Computed values

| crystal | case | theory | remark | result |
|---|---|---|---|---|
| SiHI* → SiI* + H* on the Si-terminated TaSi2(10-12) surface | - | harmonic transition-state theory on r2SCAN+rVV10//rev-vdW-DF2 | the same calculation in rev-vdW-DF2 missed its lab check on barriers | log10 of the forward rate coefficient in s⁻¹ at 200 °C 13.0; log10 of the forward rate coefficient in s⁻¹ at 300 °C 13.1; log10 of the forward rate coefficient in s⁻¹ at 400 °C 13.1; log10 of the reverse rate constant in s⁻¹ at 300 °C, per site at unit coverages 10.0 |
| amorphous In-Ga-Zn oxide (In:Ga:Zn = 4:2:3) | Ga atom (bonded to 4 O; 3.24 Å from the defect) at interstitial H (charge +1; as a hydroxyl; nearest metals Zn at 2.5 Å, In at 2.6 Å, In at 2.9 Å, In at 3.1 Å and Ga at 3.2 Å) | r2SCAN | such values missed their lab check; a learned potential made the glass | quadrupole interaction constant C_Q of the ⁷¹Ga nucleus 16.1 MHz; EFG asymmetry parameter η 0.62 |
| adsorbed Ti cluster of size n = 4 on Ir(111) | lowest heaped or upright form | r2SCAN+rVV10 | - | minimum intra-cluster Ti-Ti bond length 2.76 angstrom; minimum distance to surface Ir atoms 2.43 angstrom; net Bader charge of the cluster 3.17 e; total Hirshfeld spin moment of the cluster 4.4 μ_B; binding energy of the cluster to the surface, relative to the free cluster in the same frozen geometry (positive if bound) 15.06 eV |
| gas-phase reaction Bi(OEt)3 + H2O → Bi(OH)(OEt)2 + EtOH | - | transition-state theory on CCSD(T)//PBE0-D3(BJ) | not checked against measurements; the barrier from the reactants' complex may be much higher | log10 of the rate per molecule in s⁻¹ at a co-reactant partial pressure of 100 Pa and 200 °C -0.8; log10 of the rate per molecule in s⁻¹ at a co-reactant partial pressure of 100 Pa and 300 °C -0.4; log10 of the rate per molecule in s⁻¹ at a co-reactant partial pressure of 100 Pa and 400 °C -0.1 |